Calculated properties

- In₄S₃ (indium sulfide) (Pnnm), temperature: 300, bands: hse06, carriers: holes, doping: 19: perturbation theory (r²SCAN) ion-clamped dielectric constant passed to AMSET 10.5
- BaSe2S (P-421m): perturbation theory (r²SCAN) ion-clamped dielectric constant passed to AMSET 6.2
- Ag₂MgSiTe₄ (I4̄), temperature: 600, bands: hse06, carriers: electrons, doping: 19: perturbation theory (r²SCAN) ion-clamped dielectric constant passed to AMSET 7.9
- ilmenite CdSnO3 (R-3): perturbation theory (r²SCAN) ion-clamped dielectric constant passed to AMSET 4.3